Simulation summary

amorphous In-Ga-Zn-O (In:Ga:Zn = 1:2:1), O atom (bonded to 1 In, 1 Ga and 1 Zn; 3.09 Å from the defect) at an O vacancy (charge +2; the missing O was bonded to 2 In and 1 Ga; nearest metals Ga at 2.4 Å, In at 2.4 Å, In at 2.4 Å, Zn at 3.0 Å and In at 3.6 Å)
functional: HSE06 on r2SCAN geometries
remark: such values missed their lab check; a learned potential made the glass
¹⁷O QCC (C_Q): 5.82 MHz

amorphous oxide of In and Zn in the atomic ratio 1:1, O atom (bonded to 2 In and 2 Zn at 2.01 to 2.19 Å), defect-free, melt-quenched sample 7
functional: r2SCAN with semicore states
remark: such values missed their lab check; a learned potential made the glass
¹⁷O QCC (C_Q): 1.70 MHz

amorphous In-Ga-Zn-O (In:Ga:Zn = 3:2:1), O atom (bonded to 2 In, 1 Ga and 1 Zn at 1.83 to 2.20 Å), defect-free, melt-quenched sample 4
functional: LAK on r2SCAN geometries
remark: such values missed their lab check; a learned potential made the glass
¹⁷O QCC (C_Q): -2.61 MHz

amorphous In-Ga-Zn-O (In:Ga:Zn = 1:4:1), O atom (bonded to 1 In, 2 Ga and 1 Zn; 3.32 Å from the defect) at an O vacancy holding one H (charge -1; as H on metal; the missing O was bonded to 1 In and 2 Ga; nearest metals In at 1.7 Å, Ga at 1.9 Å, Ga at 1.9 Å, Ga at 3.2 Å and Ga at 3.6 Å)
functional: r²SCAN
remark: such values missed their lab check; a learned potential made the glass; metals trap two of the electrons, and in HSE06 such forms are almost never as stable as charge +1
¹⁷O QCC (C_Q): -3.25 MHz
EFG asymmetry parameter η: 0.61

amorphous Ga-Zn oxide (Ga:Zn = 1:1), O atom (bonded to 2 Ga and 1 Zn; 2.89 Å from the defect) at an O vacancy holding one H (charge +1; as H on metal; the missing O was bonded to 2 Ga and 1 Zn; nearest metals Ga at 1.8 Å, Zn at 2.1 Å, Ga at 2.8 Å, Zn at 2.9 Å and Ga at 3.2 Å)
functional: r²SCAN
remark: such values missed their lab check; a learned potential made the glass
¹⁷O QCC (C_Q): 5.03 MHz
EFG asymmetry parameter η: 0.51

amorphous oxide of In and Ga in the atomic ratio 1:5, O atom (bonded to 3 Ga at 1.83 to 1.91 Å) (the lower in coupling of 2 such), defect-free, melt-quenched sample 7
functional: r2SCAN with semicore states
remark: such values missed their lab check; a learned potential made the glass
¹⁷O QCC (C_Q): 4.61 MHz

amorphous oxide of Ga and Zn in the atomic ratio 1:5, O atom (bonded to 2 Ga and 1 Zn at 1.82 to 2.05 Å), defect-free, melt-quenched sample 4
functional: LAK on r2SCAN geometries
remark: such values missed their lab check; a learned potential made the glass
¹⁷O QCC (C_Q): 4.95 MHz

amorphous oxide of In and Zn in the atomic ratio 5:1, O atom (bonded to 4 In at 2.13 to 2.33 Å), defect-free, melt-quenched sample 6
functional: r2SCAN with semicore states
remark: such values missed their lab check; a learned potential made the glass
¹⁷O QCC (C_Q): 1.97 MHz

amorphous In-Ga-Zn-O (In:Ga:Zn = 2:1:1), O atom (bonded to 2 In and 1 Ga; 3.52 Å from the defect) at an O vacancy (charge +2; the missing O was bonded to 2 Ga and 1 Zn; nearest metals Ga at 1.8 Å, Zn at 1.9 Å, Ga at 2.7 Å, Ga at 2.7 Å and Ga at 3.4 Å)
functional: LAK on r2SCAN geometries
remark: such values missed their lab check; a learned potential made the glass
¹⁷O QCC (C_Q): -3.81 MHz

amorphous oxide of In and Zn in the atomic ratio 2:1, O atom (bonded to 4 In at 2.06 to 2.34 Å), defect-free, melt-quenched sample 7
functional: r2SCAN with semicore states
remark: such values missed their lab check; a learned potential made the glass; the sign means little, as η is near 1
¹⁷O QCC (C_Q): -2.18 MHz

amorphous Ga2O3, O atom (bonded to 3 Ga; 2.98 Å from the defect) at interstitial H (charge -1; as H on metal; nearest metals Ga at 1.7 Å, Ga at 1.8 Å, Ga at 2.6 Å, Ga at 2.9 Å and Ga at 3.2 Å)
functional: LAK on r2SCAN geometries
remark: such values missed their lab check; a learned potential made the glass; usually not the lowest form at this charge
¹⁷O QCC (C_Q): 6.55 MHz

amorphous In2O3, O atom (bonded to 4 In at 2.10 to 2.33 Å) (the lower in coupling of 2 such), defect-free, quenched sample 5
functional: LAK on r2SCAN geometries
remark: such values missed their lab check; a learned potential made the glass
¹⁷O QCC (C_Q): -3.28 MHz

amorphous oxide of In and Ga in the atomic ratio 2:1, O atom (bonded to 3 In; 3.55 Å from the defect) at an O vacancy with one H 2.6 Å away (charge -1; as H on metal; the missing O was bonded to 3 In and 1 Ga; the metals nearest to the vacant site are In at 1.7 Å, Ga at 2.2 Å, In at 2.2 Å, Ga at 2.5 Å and Ga at 3.5 Å)
functional: HSE06 on r2SCAN geometries
remark: such values missed their lab check; a learned potential made the glass; metals trap two of the electrons, and in HSE06 such forms are almost never as stable as charge +1; the sign means little, as η is near 1
¹⁷O QCC (C_Q): 3.49 MHz

amorphous oxide of Ga and Zn in the atomic ratio 5:1, O atom (bonded to 2 Ga and 1 Zn; 2.31 Å from the defect) at interstitial H (charge -1; as a hydroxyl; nearest metals Ga at 2.3 Å, Ga at 2.3 Å, Zn at 3.0 Å, Ga at 3.0 Å and Ga at 3.1 Å)
functional: LAK on r2SCAN geometries
remark: such values missed their lab check; a learned potential made the glass; the structure isn't a minimum in HSE06; metals trap two of the electrons
¹⁷O QCC (C_Q): 5.15 MHz

amorphous In-Ga-Zn-O (In:Ga:Zn = 1:1:2), O atom (bonded to 1 In and 3 Zn at 1.93 to 2.13 Å), defect-free, melt-quenched sample 7
functional: LAK on r2SCAN geometries
remark: such values missed their lab check; a learned potential made the glass
¹⁷O QCC (C_Q): 1.90 MHz

amorphous oxide of In and Zn in the atomic ratio 1:2, O atom (bonded to 2 In and 2 Zn; 2.84 Å from the defect) at an O vacancy with one H 2.4 Å away (charge -1; as H on metal; the missing O was bonded to 2 In and 2 Zn; the metals nearest to the vacant site are In at 1.8 Å, Zn at 2.2 Å, In at 2.4 Å, Zn at 2.4 Å and Zn at 3.5 Å)
functional: r²SCAN
remark: such values missed their lab check; a learned potential made the glass; it may ionize in a larger cell; metals trap two of the electrons, and in HSE06 such forms are almost never as stable as charge +1
¹⁷O QCC (C_Q): -2.31 MHz
EFG asymmetry parameter η: 0.44

amorphous In-Ga-Zn-O (In:Ga:Zn = 3:1:1), O atom (bonded to 2 In and 1 Ga; 2.51 Å from the defect) at an O vacancy with one H 3.6 Å away (charge -1; as H on metal; the missing O was bonded to 3 In; the metals nearest to the vacant site are Ga at 1.7 Å, In at 1.7 Å, In at 2.3 Å, In at 3.1 Å and In at 3.1 Å)
functional: r²SCAN
remark: such values missed their lab check; a learned potential made the glass; it may ionize in a larger cell; metals trap two of the electrons, and in HSE06 such forms are almost never as stable as charge +1
¹⁷O QCC (C_Q): 4.51 MHz
EFG asymmetry parameter η: 0.33

amorphous Ga-Zn oxide (Ga:Zn = 1:2), O atom (bonded to 3 Zn; 3.21 Å from the defect) at interstitial H (charge -1; as H on metal; nearest metals Zn at 1.6 Å, Ga at 2.9 Å, Zn at 3.0 Å, Zn at 3.2 Å and Ga at 3.4 Å)
functional: HSE06 on r2SCAN geometries
remark: such values missed their lab check; a learned potential made the glass; usually not the lowest form at this charge
¹⁷O QCC (C_Q): 4.99 MHz

amorphous In-Ga-Zn oxide (In:Ga:Zn = 1:3:6), O atom (bonded to 1 In, 1 Ga and 2 Zn at 1.83 to 2.36 Å), defect-free, quenched sample 7
functional: r2SCAN with semicore states
remark: such values missed their lab check; a learned potential made the glass
¹⁷O QCC (C_Q): -3.52 MHz

amorphous In-Ga-Zn-O (In:Ga:Zn = 2:3:1), O atom (bonded to 2 In and 1 Ga; to 3 In without the defect; 3.53 Å from the defect) at interstitial H (charge -1; as a hydroxyl; nearest metals Zn at 2.2 Å, In at 2.4 Å, In at 2.6 Å, In at 2.8 Å and Ga at 3.3 Å)
functional: r²SCAN
remark: such values missed their lab check; a learned potential made the glass; metals trap two of the electrons, and in HSE06 such forms are almost never as stable as charge +1
¹⁷O QCC (C_Q): 4.62 MHz
EFG asymmetry parameter η: 0.66

amorphous oxide of In and Ga in the atomic ratio 3:1, O atom (bonded to 2 In and 1 Ga at 1.81 to 2.14 Å), defect-free, melt-quenched sample 7
functional: LAK on r2SCAN geometries
remark: such values missed their lab check; a learned potential made the glass
¹⁷O QCC (C_Q): 4.10 MHz

InGaZnO₄ (amorphous, quench rate = 270 K/ps), O atom (bonded to 2 In and 1 Ga; 3.42 Å from the defect) at interstitial H (charge +1; as a hydroxyl; nearest metals Zn at 2.6 Å, In at 2.6 Å, In at 2.7 Å, Zn at 2.9 Å and Ga at 3.2 Å)
functional: r²SCAN
remark: such values missed their lab check; a learned potential made the glass; includes a lasting rearrangement of the glass
¹⁷O QCC (C_Q): 5.53 MHz
EFG asymmetry parameter η: 0.10

amorphous In-Ga-Zn-O (In:Ga:Zn = 2:1:3), O atom (bonded to 1 In, 1 Ga and 1 Zn; 3.99 Å from the defect) at an O vacancy holding two H (charge +2; as one H on metal and a hydroxyl; the missing O was bonded to 2 In and 2 Zn; nearest metals In at 2.1 Å, In at 2.2 Å, Zn at 2.6 Å, Zn at 3.1 Å and Zn at 3.2 Å)
functional: HSE06 on r2SCAN geometries
remark: such values missed their lab check; a learned potential made the glass
¹⁷O QCC (C_Q): 5.89 MHz

amorphous oxide of In and Ga in the atomic ratio 1:2, O atom (bonded to 3 Ga at 1.85 to 1.96 Å) (the lower in coupling of 2 such), defect-free, melt-quenched sample 4
functional: r2SCAN with semicore states
remark: such values missed their lab check; a learned potential made the glass
¹⁷O QCC (C_Q): 5.35 MHz